DFT results

r2SCAN on r2SCAN+rVV10 geometries run on clean NiAl(110), C atom (in C4H10Ga; bonded to 3 H and C; one of 2 alike) of reacted GaEt3 (split into C4H10Ga (on Al and Ni) and C2H5 (on Al and Ni)), coverage 1.08 per nm² (remark: other products may be lower) finished: ground-state partial charge on C from Bader analysis = 0.06 e, Bader charge of C with the core hole (hole charge included) = -1.08 e, adsorbate Bader electron gain in the core-hole state (overstates charge transfer) = 0.56
r2SCAN on r2SCAN+rVV10 geometries run on Ru(0001), with a quarter layer of O in hcp hollows (2×2), C atom (in C7H9; bonded to 2 H and 2 C) of the adsorbed product of the step Ru(EtCp)2 → Ru(EtCp)* + EtCp*, coverage 0.99 per nm² (remark: the product may have lower forms) finished: ground-state partial charge on C from Bader analysis = 0.03 e, Bader charge of C with the core hole (hole charge included) = -1.08 e, adsorbate Bader electron gain in the core-hole state (overstates charge transfer) = 0.65